## indium aluminum cadmium oxide (InAlCdO4) (#160), keeping the InAlZnO4 lattice
PBEsol results
total (electronic + ionic) dielectric constant: 9

## Al2CO (#187), P = 6 GPa
PBEsol results
total (electronic + ionic) dielectric constant: 14

## zinc telluride (ZnTe) (#216)
PBEsol results
remark: doubtful
total (electronic + ionic) dielectric constant: 11
experimental value: static permittivity 10.1 (zincblende, single crystal)

## sodium lithium phosphide (NaLi5P2) (#156), (0001)-plane biaxial strain: -2%
PBEsol results
total (electronic + ionic) dielectric constant: 12

## HgS (P3221)
PBE results
total (electronic + ionic) dielectric constant: 11
experimental value: static permittivity 20 (cinnabar, at 1 MHz)

## strontium lanthanum gallium oxide (SrLaGaO4) (#107), -1% uniaxial deformation along [110]
PBEsol results
total (electronic + ionic) dielectric constant: 31
experimental value: unstrained SrLaGaO4 (I4/mmm): static permittivity 22 (300 K, at 10 GHz)

## alpha-Na2MoO4, (111)-plane biaxial strain: -0.75%
PBE results
total (electronic + ionic) dielectric constant: 7
experimental value: unstrained Na2MoO4 (Fd-3m): static permittivity 4.1 (ceramic, microwave, 13.394 GHz)

## Li2ClBr (#156)
PBEsol results
total (electronic + ionic) dielectric constant: 5